Simulation summary

We ran DFT (r2SCAN) on B2 AuZn (pressure: 4 GPa) and found that its density of electronic states g(E) within roughly 0.2 eV on either side of the Fermi level is 0.221 states/eV per atom and its Fermi velocity averaged over the Fermi surface is 15.52 10⁵ m/s.

When a 2D slab of SnPtS4 (ε = +3% along the shortest lattice translation, zero transverse strain) is calculated with BLYP, the electron effective mass is 0.63 m_e.

We ran PBE+D3(BJ) on HfSnS4 (P-3m1, no. 164) and found that its E_form is -1.12 eV per atom.

We ran DFT (LDA) on GaSb (I-4m2, no. 119) (ε_[110] = -2.25%, uniaxial) (remark: doubtful) and found that its total energy per atom referenced to zero strain is 4.772 meV atom⁻¹.